Relaxed structures from a DFT study of S at the (20-21)[1-210] symmetric tilt grain boundary in hcp Ru

They can include metastable forms and reference structures, such as a clean host or a free molecule. Learned potentials proposed many of the starting structures, and made any amorphous part.

A bicrystal and its third vector (Ru131S), relaxed in r2SCAN:
132
Lattice="8.1123 0 0 -4.0562 8.8405 0.0061 0 0.0172 25.0499" pbc="T T T"
Ru 1.351 1.646 0.003
Ru 4.055 1.647 -0.001
Ru 6.76 1.646 0.003
Ru -1.353 4.108 1.176
Ru 1.351 4.108 1.176
Ru 4.055 4.106 1.178
Ru -2.706 6.348 1.329
Ru -0.001 6.348 1.33
Ru 2.704 6.348 1.329
Ru -2.705 8.838 2.21
Ru -0.001 8.841 2.209
Ru 2.703 8.838 2.209
Ru -0.001 2.243 2.369
Ru 2.702 2.244 2.371
Ru 5.409 2.244 2.371
Ru -0.001 4.711 3.386
Ru 2.703 4.712 3.386
Ru 5.408 4.712 3.386
Ru -1.351 6.993 3.52
Ru 1.35 6.992 3.52
Ru 4.055 6.993 3.522
Ru -0.001 0.612 4.482
Ru 2.705 0.611 4.482
Ru 5.405 0.611 4.482
Ru 1.353 2.861 4.663
Ru 4.055 2.862 4.665
Ru 6.757 2.861 4.663
Ru -1.35 5.348 5.614
Ru 1.348 5.348 5.614
Ru 4.055 5.352 5.618
Ru -2.703 7.612 5.806
Ru -0.001 7.608 5.81
Ru 2.701 7.612 5.806
Ru 1.354 1.227 6.725
Ru 4.055 1.222 6.736
Ru 6.756 1.227 6.725
Ru -0.001 3.488 6.913
Ru 2.697 3.493 6.928
Ru 5.414 3.493 6.928
Ru -2.703 5.984 7.864
Ru -0.001 5.977 7.875
Ru 2.701 5.984 7.864
Ru 4.055 8.23 8.047
Ru -1.351 8.217 8.068
Ru 1.349 8.217 8.068
Ru -0.001 1.847 9.008
Ru 2.707 1.839 9.012
Ru 5.403 1.839 9.012
Ru -1.368 4.125 9.134
Ru 1.366 4.125 9.134
Ru 4.055 4.127 9.13
Ru 4.055 6.611 10.141
Ru -1.342 6.591 10.218
Ru 1.339 6.591 10.219
Ru -2.699 8.823 10.33
Ru -0.001 8.827 10.346
Ru 2.697 8.823 10.33
Ru 1.361 2.484 11.2
Ru 4.055 2.487 11.191
Ru 6.75 2.484 11.2
S -0.001 4.485 11.164
Ru 2.787 4.746 11.367
Ru 5.323 4.746 11.367
Ru -0.001 0.639 12.526
Ru 2.693 0.657 12.534
Ru 5.417 0.657 12.535
Ru -2.707 7.22 12.536
Ru 2.704 7.22 12.536
Ru -0.001 7.247 12.56
Ru -0.001 4.78 13.548
Ru 2.72 4.758 13.705
Ru 5.39 4.758 13.704
Ru 1.345 2.513 13.858
Ru 4.055 2.512 13.858
Ru 6.765 2.513 13.858
Ru 1.351 0.018 14.723
Ru 4.055 0.031 14.718
Ru 6.759 0.018 14.723
Ru -1.342 6.62 14.87
Ru 1.34 6.62 14.87
Ru 4.055 6.619 14.902
Ru -1.339 4.171 15.872
Ru 1.337 4.172 15.872
Ru 4.055 4.156 15.909
Ru -0.001 1.878 16.037
Ru 2.698 1.887 16.041
Ru 5.412 1.887 16.041
Ru -1.353 8.261 16.995
Ru 1.351 8.261 16.995
Ru 4.055 8.255 17.004
Ru -2.7 6.007 17.179
Ru -0.001 6.008 17.174
Ru 2.698 6.007 17.179
Ru -0.001 3.523 18.124
Ru 2.699 3.525 18.126
Ru 5.412 3.525 18.126
Ru 1.35 1.263 18.324
Ru 4.055 1.265 18.324
Ru 6.76 1.263 18.324
Ru -2.704 7.645 19.244
Ru -0.001 7.645 19.243
Ru 2.702 7.645 19.243
Ru -1.351 5.383 19.436
Ru 1.349 5.383 19.436
Ru 4.055 5.383 19.432
Ru 1.35 2.898 20.385
Ru 4.055 2.898 20.385
Ru 6.76 2.898 20.385
Ru -0.001 0.646 20.57
Ru 2.703 0.647 20.568
Ru 5.407 0.647 20.568
Ru -1.351 7.03 21.531
Ru 1.349 7.03 21.531
Ru 4.055 7.03 21.529
Ru -0.001 4.748 21.664
Ru 2.703 4.749 21.662
Ru 5.408 4.749 21.662
Ru -0.001 2.281 22.679
Ru 2.702 2.283 22.678
Ru 5.408 2.283 22.678
Ru 1.351 0.036 22.848
Ru 4.055 0.038 22.847
Ru 6.759 0.036 22.848
Ru -2.705 6.383 23.719
Ru -0.001 6.384 23.718
Ru 2.703 6.383 23.719
Ru -1.353 4.143 23.876
Ru 1.352 4.143 23.876
Ru 4.055 4.145 23.875
Ru -1.351 8.237 25.049
Ru 1.349 8.237 25.049
Ru 4.055 8.236 25.05
